Calculated properties

crystal; space group; system; method; result
SrPbF6; P312; on the lattice of SrSnF6; DD-r2SCANH; calculated smallest valence-to-conduction band gap at the same k-point 9.268 eV
rhombohedral In2Al3P4Sb; No. 160; +2% biaxial strain in the (11-20) plane, other dimensions held; PET-OMat-S (machine-learned potential); "strain energy 9.098 meV/atom; average in-plane stress (σxx + σyy)/2 (tensile > 0) 2.821 GPa"
hexagonal NaAlO2; No. 194; -; LDA; volume 10.8 Å³/atom
rhombohedral SrAu4P2; No. 166; -; HISS; density of states within about 0.2 eV of the Fermi energy 0.100 states/eV per atom
cubic Mg4SSe3; No. 221; at 9 GPa; DD-PBE0; calculated band gap 3.10 eV
hexagonal ZnSi3; No. 187; -; PBEsol; "density of states within about 0.2 eV of the Fermi energy 0.377 states/eV per atom; average Fermi velocity 11.62 10⁵ m/s; isotropically averaged Drude plasma energy 12.75 eV; in-plane Drude plasma frequency 13.29 eV; Drude ħω_p (c-axis component) 11.59 eV; directionally averaged resistivity–mean free path product 4.644 10⁻¹⁶ Ω m²"
orthorhombic ZrAgInAl; No. 47; -; MS-B86bl; volume 19.2 Å³/atom
tetragonal Ga2SiSe; No. 122; -; PBEsol; volume 23.3 Å³/atom